Simulation summary

At the r²SCAN on PBEsol geometries level, antisite disorder in Al3Zr (space group I4/mmm) (D023 structure, long-range order parameter 0.90, where 1 is ordered and 0 random) shows an approximate Zr share of the projected DOS at the Fermi level of 74 % and an approximate Al share of the projected DOS at the Fermi level of 26 %.

According to r²SCAN on PBEsol geometries, nickel atoms randomly occupying aluminum lattice sites in NiAl (space group Pm-3m, #221) (6.1 per 100 lattice sites, or 12% of the Al sites) has an approximate Ni share of the projected DOS at the Fermi level of 94 % and an approximate Al share of the projected DOS at the Fermi level of 6 %.